Computed values

Q: What does PET-OMat-S (machine-learned potential) give for Ta2NbC3 in P-62c?
A: The average volume per atom is 12.3 Å^3/atom.